Simulation summary

Formula, Space group, Case, Functional, Density of states within about 0.4 eV of the Fermi level [states/eV per atom]
W2VN3, R32, "point defect W_V[0], 24-site supercell", r2SCAN, 0.488
Al2CuRu, Cmme, "point defect Pt_Cu, 1 of 8 replaced", LDA, 0.483